Calculated properties

According to r2SCAN, CdInAsTe (R3m, No. 160) has a K0 of 48 GPa.